Calculated properties

compound & symmetry & functional & mean distance from Mo to its 14 nearest neighbours [Å] \\
\hline
Nb2Mo3Si & Cmmm & DFT (r2SCAN) & 2.922 \\